Hf4FeRu3 (Pmmm) / r2SCAN + SOC / magnetic anisotropy constant 0.11 MJ/m³ / magnetic anisotropy energy 0.093 meV per magnetic atom
BaTeO3 (P21/m), interstitial Ba, in the growth that favours it most / r2SCAN with HSE06 band edges (remark: further charges may be stable) / formation energy with Fermi level in mid gap 2.49 eV